We ran HSE on near-interface oxygen vacancy in a-ZrO2/a-Al2O3 (at a depth of 1.7 Å in amorphous ZrO2 from interface 2, with 1 Al and 2 Zr nearest neighbors) (remark: one site in one model; the glass itself may hold the carrier; includes a wider rearrangement of the stack; the carrier is trapped on other atoms nearby; not converged with the cell's size; this method missed its lab check; includes rebonding) and found that its vertical charge transition level above the VBM of amorphous ZrO2 (charge 0 → +1) is 2.09 eV, its structural relaxation energy after vertical charging, q = 0 to q = +1 is 2.80 eV and its mass-weighted structural difference between the equilibrium geometries in charge states +1 and 0 is 24.7 amu^½ Å.